Calculated properties

Within DFT (PBEsol), Nb3Si2Zr (space group Fmm2) (+2% equibiaxial strain in (010), other strain components zero) is found to have an electronic density of states near the Fermi level (within about 0.2 eV) of 0.691 states/eV per atom, a ΔE vs. the undeformed cell of 16.61 meV/atom and an average in-plane stress (tensile positive) of 7.903 GPa. FeLuNSe (space group P4/mmm) was studied in DFT (r2SCAN) (remark: not the ground state; doubtful: the run may have ended in a false, metastable or unconverged electronic or spin state), where its electronic density of states near the Fermi level (within about 0.2 eV) equals 0.704 states/eV per atom, its mean Fermi speed equals 2.457 10⁵ m/s and its degree of spin polarisation around EF equals -76.81 %.